Calculated properties

DFT (r2SCAN) gives MgNb2O6(001) surface (space group P42/mnm) (terminated by half a plane of MgO2 over NbO2) a tensile surface stress averaged over directions of -2.1 N/m.
DFT (r2SCAN) gives Sc4SiS2(100) surface (space group Cmcm) (terminated by Sc4SiS2 over Sc4SiS2) a tensile surface stress averaged over directions of 0.1 N/m.
DFT (r2SCAN) gives YRh2B2C(101) surface (space group I4/mmm) (terminated by half a plane of Y over Rh) a tensile surface stress averaged over directions of 1.8 N/m.
r2SCAN+rVV10 predicts that La2Fe2I(10-13) surface (space group P63/mmc) (terminated by I over LaFe) has a tensile surface stress averaged over directions of 0.4 N/m.